First-principles data

Task: estimate the r2SCAN result for an extra Mn atom in amorphous Al2O3 (charge 0, mean over cells) (remark: a learned potential made the glass).
Answer: Bader charge of Mn (at the start of migration) 0.51 e, net spin moment (at the start of migration) 4.5 μB, distance from Mn to its nearest atom (at the start of migration) 2.01 Å and strain energy of the glass (at the start of migration) 3.00 eV

Q: What does r2SCAN give for manganese diffusing by the vacancy mechanism in cubic OsAl (Pm-3m, No. 221) (substitutional on the Al site, paired with V_Al) (remark: in the lowest pair an atom of Os has filled the Al vacancy and left its own site empty)?
A: The Bader charge of Mn (in the lowest state) is 0.83 e, the magnetic moment of Mn (in the lowest state) is 2.68 μB, the relaxation volume (in the lowest state) is -1.5 Å³, the shortest Mn-Os distance (in the lowest state) is 2.56 Å and the shortest Mn-Al distance (in the lowest state) is 2.99 Å.

Q: What does r2SCAN give for interstitial manganese (Mn_i) diffusion in cubic HfC (Fm-3m, No. 225)?
A: The Bader charge of Mn (at the transition state) is 0.40 e, the magnetic moment of Mn (at the transition state) is 2.19 μB, the relaxation volume (at the transition state) is 19.3 Å³, the shortest Mn-C distance (at the transition state) is 1.85 Å and the shortest Mn-Hf distance (at the transition state) is 2.17 Å.